When LiLa2NbO6 in R-3, rhombohedral is calculated with an optimally tuned hybrid (PBE-based, with a spin-orbit correction), the calculated optimally tuned hybrid-functional separation between the lowest direct gap and the fundamental gap is 0.06 eV.
We ran an optimally tuned hybrid (PBE-based, with a spin-orbit correction) on BiCdO2I in Amm2, orthorhombic and found that its calculated optimally tuned hybrid-functional separation between the lowest direct gap and the fundamental gap is 0.14 eV.